{"compound": "5-fold site on the ScF₃(100) surface", "system": "ligand transfer F* + Hacac → acac* + HF, which hands acac to a top Sc atom (originally bonded to 5 F), cell area 1.62 nm²", "method": "r2SCAN+rVV10", "remark": "not checked against measurements", "energy of the most strongly bound state found relative to the separated reactants [eV]": -2.27, "ΔE (most strongly bound state found → separated products) [eV]": 1.41}